crystal, space group, system, functional, remark, result
MgCd3Hg2Te6, P3m1, +2.4% uniaxial strain along [1-100], AM05, doubtful: the gap is so narrow that the bands may be crossed or inverted, theoretical band gap Eg 0.04 eV
Pt5Rh, No. 12, +1.2% uniaxial strain along [100], SevenNet-0 (machine-learned potential), -, strain energy per atom 0.567 meV atom⁻¹; uniaxial stress (tension positive) 1.018 GPa